When monoclinic Bi1 Cs4 O5 Sb1 [Cm] is calculated with DD-RSH-CAM, the calculated direct band gap is 5.122 eV and the median photon energy hν for optical transitions is 10.40 eV. When ZrScTi2Ni8In4 [I4/mmm] is calculated with DFT-PBEsol, the V/N is 14 Å³ per atom. We ran DFT-HSE06 on triclinic Ge2 Mg1 O5 [P-1] and found that its calculated bandgap energy is 4.6 eV. When Pt4Cd3Al [I4/mmm] is calculated with r²SCAN+rVV10, the ΔHf is -0.5 eV per atom.